We ran rev-vdW-DF2 on AlH(CH3)2(ads) → Al(CH3)2(ads) + H(ads) on Al-terminated Al3Ti(110), N(CH3)2-precovered at 3.6 nm⁻² (simulation cell of 1.4 nm² in the surface plane) (remark: this method missed its lab check on clean surfaces' barriers; the layer rearranges into a higher form than its reference, and a lower one may exist; only an estimate, as no saddle converged; it binds differently on the clean surface) and found that its transition-state destabilisation relative to the clean surface, both energies referenced to the gas (positive = less stable) is -0.04 eV.
We ran PBEsol on r²SCAN+rVV10 geometries on anatase TiO2 (101) (bulk I41/amd, free-standing slab, 6 cation layers) (2×1 cell, bare, 1 Mg on Ti sites and 1 O vacancy per 39 Å² cell, dopants in the outermost cation layer) (remark: the same calculation in r2SCAN+rVV10 missed its lab check) and found that its segregation energy from the film center, negative if favorable is -0.668 eV per Mg.
When lithium interstitial close to the SiO2/Si3N4 interface (3.2 Å into the amorphous SiO2 from interface 2, bonded to 3 O at charge +1, Fermi level at the VBM of amorphous Si3N4, against bcc Li) is calculated with hybrid DFT (HSE06) (remark: one site in one model; a hybrid's energy for a metal is a doubtful reference; not checked against measurements), the E_f (q = +1) is -3.38 eV.
We ran harmonic transition-state theory on r²SCAN+rVV10//rev-vdW-DF2 on dissociation of adsorbed N2H4 into 2 adsorbed NH2 on Ir(211) at a F precoverage of 12.8 nm⁻² (simulation cell of 1.09 nm² in the surface plane) (remark: the same calculation in rev-vdW-DF2 missed its lab check on clean surfaces' barriers; the layer rearranges into a higher form than its reference, and a lower one may exist; any barrier to entering the layer is left out) and found that its log10(reaction probability per collision from the gas) at 300 °C, site blocking by the layer ignored is 0.0.
When In substituting for one Ni atom at a depth of 1.4 Å in Al-terminated NiAl(100) (In moves off-site on relaxation) is calculated with RPBE on rescaled rev-vdW-DF2 geometries (remark: the same calculation in rev-vdW-DF2 missed its lab check on pure metals; metastable, as the impurity lies over 1 eV lower away from the site), the segregation energy relative to the equivalent site 4.3 Å below the surface (negative if this site is favored) is -0.85 eV.
We ran rev-vdW-DF2 on the reaction Hf(MeCp)2(CH3)* → Hf(MeCp)2* + CH3* on Hf/N-terminated HfN(100) (remark: this method puts whole depositions too far uphill) and found that its energy of reaction with all species adsorbed separately is -0.05 eV.
When acetylacetonate loss Rh(acac)(CO)2* → Rh(CO)2* + acac* over Rh(211) carrying a preadsorbed Si layer of 4.5 per nm² (1.78 nm² cell, acac: acetylacetonate) is calculated with harmonic transition-state theory on optB88-vdW//rev-vdW-DF2 (remark: the same calculation in rev-vdW-DF2 missed its lab check on clean surfaces' barriers; the saddle has no imaginary mode on a rigid slab; an earlier saddle may be higher; may be too fast, as any rise to the separated fragments isn't counted), the log10 kf(200 °C) in s⁻¹ is 6.5, the log10 kf(300 °C) in s⁻¹ is 7.5, the log10 kf(400 °C) in s⁻¹ is 8.3 and the base-10 logarithm of the reactive sticking coefficient at 300 °C is 0.0.
We ran hybrid DFT (HSE06) on polar orthorhombic (Pca21) ZrO2 with Y on 6.25% of the cation sites and H on 3.12% of the anion sites (stress-free, one quasi-random Zr30Y2O62H2 cell) and found that its mean strain-clamped static permittivity, electronic plus ionic is 24.5, its static k value along the long a-axis at fixed strain is 20.5, its b-axis static k value at fixed strain is 25.9 and its static dielectric constant along the polar c axis at fixed strain is 27.0.
When Cu_Pt at the 60° 1/2⟨110⟩ dislocation in cubic Pt (Fm-3m, No. 225) (dislocation with b = 1/2⟨110⟩ lying along ⟨110⟩ in the (111) slip plane, defect–image distance 8.3 Å along the line) is calculated with DFT (PBEsol), the nearest-neighbor distance of Cu at the dislocation core is 2.54 Å, the Loewdin partial charge of the copper atom at the dislocation core is 0.50 e, the distance r from the core center, most stable site is 0.4 Å and the excess Voronoi volume of the lowest-energy site, evaluated in the undecorated dislocation core is -1.1 %.
We ran PBEsol on r²SCAN geometries on Bi diffusion by exchange with a vacancy in hexagonal Pd2Si (P-62m, No. 189) (on the Pd sublattice, in a pair with one Pd vacancy) (remark: not checked against measurements; the host rearranges differently round the pair and the lone vacancy) and found that its binding energy of the solute–vacancy pair (positive values mean binding) is 0.54 eV.
When the band of the antisymmetric Si-H stretch of SiH3 bonded to Si (mixed with the antisymmetric Si-H stretch of SiH3 bonded to C; one mode per cell) at the reacting site after the step Si2H6(g) → SiH3* + SiH3* (at the two atoms of one dimer (bare Si and bare C)) on Si(001)-(2×1) surface terminated with hydrogen except at the reaction site (lateral cell size 2.4 nm²) is calculated with r²SCAN+rVV10 (remark: the product may have lower forms), the avg. bond length (stretching bonds) is 1.485 Å, the Cartesian IFC between the bonded atoms in the bond direction is 16.6 eV/Å² and the contribution of the assigned motion to the band is 51 %.
When Cu(P(CH3)3)(acac) adsorbed on Al-terminated θ-CuAl2(001) precovered with 8.2 O per nm² (1.83 nm² cell, acac: acetylacetonate) is calculated with RPBE//rev-vdW-DF2 (remark: the same calculation in rev-vdW-DF2 missed its lab check on clean surfaces; the surface itself rearranges; the layer rearranges into a lower form than its reference; it may split as it lands; a bond is so stretched that an adsorbate may be little more than its pieces; the search may have missed a lower arrangement of the layer; it binds differently on the clean surface), the ΔE_ads relative to the clean surface (positive = weaker adsorption) is 0.62 eV.
We ran hybrid DFT (HSE06) on the F–C complex (F_S–C_S) in 2H-MoS2 (2H polytype, at the measured lattice, charge -1, Cs symmetry, local vibrational mode: the 2nd highest of 4) and found that its harmonic wavenumber ν̃ is 648 1/cm.
When Na+In co-substituted ZnO in the zinc blende structure (cation site fractions: Na 16.7%, In 16.7%) (fully relaxed, single Zn32Na8In8O48 SQS) is calculated with r²SCAN+rVV10 (remark: not checked against measurements), the lattice constant a is 4.677 Å.
When the substitutional Mn-Ru pair (both on Cu sites) in cubic Cu (Fm-3m, No. 225) (108-site supercell, pair separation 2.50 Å, lattice-site separation 2.53 Å, 4 common host neighbors) is calculated with RPBE on rescaled r²SCAN geometries (remark: the same calculation in r2SCAN missed its lab check on indium's pairs in Cu and Ag), the pair binding energy (positive when binding is favorable) is 0.246 eV.
We ran rev-vdW-DF2 on r²SCAN+rVV10 geometries on one Hf atom on free-standing monolayer GaS with one S vacancy in the upper face (remark: not checked against measurements; assumes that the spin changes freely; leaving the opening costs more; a lower state that displaces an atom of the sheet isn't counted) and found that its out-of-plane migration barrier through the layer, starting at the deepest site is 2.66 eV.
When substitutional Cu on the Ti site in antiferrodistortive SrTiO3 (net magnetization 1 μB (q = +2), 0 μB (q = +1)) is calculated with hybrid DFT (HSE06) (remark: a lower electronic state was found; depends on the cell's size; may include a distortion of the host itself; such barriers missed their lab check, and real ones can be far lower), the Eb,p (classical, CC diagram, q = +1 before capture) is 0.13 eV.
We ran r²SCAN ΔSCF on an O atom (of a hydroxyl; neighbours Zn at 1.98 Å (which has 4 O), Zn at 2.05 Å (4 O), Zn at 2.08 Å (4 O); H at 0.997 Å; 1.0 Å from the defect) at interstitial H (charge +1; as a hydroxyl; nearest metals Zn at 2.4 Å, Zn at 2.4 Å, Zn at 2.5 Å, Ga at 2.6 Å and Zn at 2.6 Å) in non-crystalline In–Ga–Zn oxide with [In]:[Ga]:[Zn] = 1:3:6 (remark: a learned potential made the glass; without the cell's charged background, about 0.2 eV higher per unit of positive charge) and found that its XPS chemical shift ΔEb of the O 1s level relative to its mean in the defect-free film is 1.15 eV.
We ran hybrid DFT (HSE06) on the H–C complex (H_i–C_O) in sapphire (Al2O3) (net magnetization 0 μB (q = +1), 1 μB (q = 0)) (remark: a lower electronic state was found; one vibration describes it poorly; from an extrapolated curve; such barriers missed their lab check, and real ones can be far lower) and found that its classical electron-capture energy barrier from the crossing of the configuration-coordinate curves, initial charge +1 is 0.06 eV.
We ran LAK on r²SCAN geometries on an In atom (neighbours O at 2.10, 2.10, 2.12 and 2.13 Å; nearest metal Zn at 2.77 Å; 2.32 Å from the defect) with the most spin in its sphere at an O vacancy holding one H (charge 0; as H on metal; the missing O was bonded to 2 In and 1 Zn; nearest metals Zn at 1.8 Å, In at 2.2 Å, In at 2.3 Å, Zn at 2.9 Å and Ga at 3.5 Å) in non-crystalline In–Ga–Zn oxide with [In]:[Ga]:[Zn] = 2:1:2 (remark: not checked against measurements; a learned potential made the glass; it may ionize in a larger cell; the isotropic part lacks core polarization; this form is never the stable one in HSE06) and found that its isotropic hyperfine constant A_iso of ¹¹⁵In is 2239 MHz, its principal value of A(¹¹⁵In) with the smallest magnitude is 2166 MHz, its principal value of A(¹¹⁵In) with the second-largest magnitude is 2171 MHz and its ¹¹⁵In HFCC (largest-magnitude principal component) is 2381 MHz.
When a Ga atom (bonded to 4 O at 1.82 to 1.87 Å) in non-crystalline In–Ga–Zn oxide with [In]:[Ga]:[Zn] = 1:4:1 (non-defective cell, melt-quench realization 7) is calculated with LAK on r²SCAN geometries (remark: such values missed their lab check; a learned potential made the glass), the C_Q (e²qQ/h) of ⁷¹Ga is -4.3 MHz.
When a single F-for-O substitution in an amorphous oxide with cation composition In:Ga:Zn = 1:1:2 (on the oxygen site formerly bound to gallium at 1.92 Å, zinc at 1.94 and 2.03 Å and indium at 2.20 Å) is calculated with HISS (remark: a learned potential made the glass; not checked against measurements; one site in one model), the Fermi level, counted upwards from the conduction band minimum, at which the ion takes two electrons and parts into a neutral O vacancy and a distant ion (charge +1) is 0.20 eV.
We ran optB86b-vdW on r²SCAN geometries on Os on Mo's site in MoP (P-6m2) (remark: not checked against measurements) and found that its dissolution energy of Os with elemental bulk Os and Mo as reference states is 1.55 eV.
When Y migration by the vacancy mechanism in IrAl (Pm-3m) (on Al's site, paired with a vacancy of Al) is calculated with DFT (r2SCAN), the Bader charge of Y in the lowest-energy configuration is 1.59 e, the μ(Y) in the lowest-energy state is 0 μ_B, the relaxation volume in the lowest-energy state is 5.2 Å^3, the shortest Y–Ir interatomic distance in the most stable configuration is 2.71 Å and the shortest Y–Al interatomic distance in the most stable configuration is 3.01 Å.
When the reaction Ta-O-H* + SiCl4 → Ta-O-SiCl3* + HCl (next cycle's ligand exchange; following O-H* + TaCl5 → O-TaCl4* + HCl and then O-TaCl4* + H2O → O-TaCl3(OH)* + HCl and then O-TaCl3(OH)* + H2O → O-TaCl2(OH)2* + HCl and then O-TaCl2(OH)2* + H2O → O-TaCl(OH)3* + HCl and then O-TaCl(OH)3* + H2O → O-Ta(OH)4* + HCl; the grafted Ta is bonded to one O and one OH of the surface) on α-cristobalite SiO2(101) with 4.9 single silanols per nm² (1.63 nm² cell) is calculated with transition-state theory on r²SCAN+rVV10 (remark: this method missed its lab check on barriers), the log10 of the barrier-crossing rate in s⁻¹ per vacant site from the gas phase at 100 °C and 1 Torr is 0.5, the log10 of the barrier-crossing rate in s⁻¹ per vacant site from the gas phase at 200 °C and 1 Torr is 0.6, the log10 of the barrier-crossing rate in s⁻¹ per vacant site from the gas phase at 300 °C and 1 Torr is 0.8, the log10 of the barrier-crossing rate in s⁻¹ per vacant site from the gas phase at 400 °C and 1 Torr is 0.9, the decadic logarithm of the unimolecular rate constant (s⁻¹) for reaction of the adsorbed complex at 100 °C is 5.6 and the decadic logarithm of the unimolecular rate constant (s⁻¹) for reaction of the adsorbed complex at 200 °C is 7.3.
When an O atom (bonded to 1 In and 3 Zn; 3.79 Å from the defect) at an O vacancy with one H 2.9 Å away (charge -1; as H on metal; the missing O was bonded to 4 Zn; the metals nearest to the vacant site are Zn at 1.1 Å, Zn at 1.6 Å, Zn at 2.2 Å, Zn at 3.2 Å and Zn at 3.3 Å) in non-crystalline In–Ga–Zn oxide with [In]:[Ga]:[Zn] = 1:1:4 is calculated with HSE06 on r²SCAN geometries (remark: such values missed their lab check; a learned potential made the glass; metals trap two of the electrons, and in HSE06 such forms are almost never as stable as charge +1; includes a lasting rearrangement of the glass), the C_Q (e²qQ/h) of ¹⁷O is -1.39 MHz.
We ran PBEsol ΔSCF on r²SCAN+rVV10 geometries on a surface O atom (bonded to H and Hf, and to Si of the adsorbate; accepting an H bond from O; level with the adsorbate-free surface's top heavy atom) beside intact adsorbed SiH3(NMe2) on hydroxylated monoclinic HfO2(-111), with 2.3 terminal OH and 2.3 bridging OH per nm² (coverage 0.76 per nm²) (remark: its lab check passed, but had no case like this) and found that its O 1s BE (vs. E_vac of the adsorbate-free surface, one-point calibration to experiment) is 537.67 eV and its XPS chemical shift of O 1s from the substrate component is 2.32 eV.
When Cl interstitial in 4:1:1 (In:Ga:Zn) amorphous In-Ga-Zn oxide (at a site where it rests at charge -1 as a chloride ion, with Cl bonded to Zn at 2.40 Å, In at 2.55 Å, In at 2.78 Å, In at 2.98 Å, Fermi level at the conduction band minimum, against ½Cl2) is calculated with hybrid DFT (HSE06) (remark: a learned potential made the glass; not checked against measurements; one site in one model; includes a lasting rearrangement of the glass), the E_f (q = -1) is -0.10 eV.
We ran DFT (r2SCAN) on BN (P63mc) (wurtzite structure, in tension along [0001], other stresses relaxed) and found that its transverse strain perpendicular to the loading direction and to [2-1-10] at 1% tensile strain is 0.0 %, its transverse strain perpendicular to the loading direction and to [2-1-10] at 2.5% tensile strain is -0.1 %, its transverse strain perpendicular to the loading direction and to [2-1-10] at 5% tensile strain is -0.2 %, its transverse strain perpendicular to the loading direction and to [2-1-10] at 7.5% tensile strain is -0.4 %, its transverse strain perpendicular to the loading direction and to [2-1-10] at 8.8% tensile strain is -0.4 % and its transverse strain perpendicular to the loading direction and to [2-1-10] at 10% tensile strain is -0.5 %.
When the band of the C-H stretch of CH2 bonded to C and three Ru (the higher in wavenumber of 2 such; one mode per cell) at the reacting site after the step ZnEt* → Zn* + Et* (earlier: ZnEt2 dissociates at its bond to Et) on bare ruthenium (0001) substrate (lateral cell size 1.0 nm²) is calculated with DFT (PBEsol) (remark: the product may have lower forms), the avg. bond length (stretching bonds) is 1.181 Å.
We ran r²SCAN+rVV10 on a shorted capacitor of polar (Pca21) ZrO2 (001) between W(110) electrodes (8 cation planes thick, bcc W strained to fit the film, abrupt single-domain model, polarization counted from cubic fluorite, with 1 O removed for each outermost cation at its top interface, polarized away from the top interface, planes counted from the interface that the polarization points away from) (remark: not checked against measurements) and found that its average atoms-in-molecules (AIM) charge per cation in cation layer 1 is 2.17 e, its average atoms-in-molecules (AIM) charge per cation in cation layer 2 is 2.67 e, its average atoms-in-molecules (AIM) charge per cation in cation layer 3 is 2.68 e, its average atoms-in-molecules (AIM) charge per cation in cation layer 4 is 2.68 e, its average atoms-in-molecules (AIM) charge per cation in cation layer 5 is 2.68 e and its average atoms-in-molecules (AIM) charge per cation in cation layer 6 is 2.68 e.
When S trapped at a vacancy of Si in Ni2Si (Pnma) (S next to 9 Ni) is calculated with DFT (r2SCAN) (remark: rough, from a coarse k-mesh), the defect relaxation volume is 1.9 Å^3.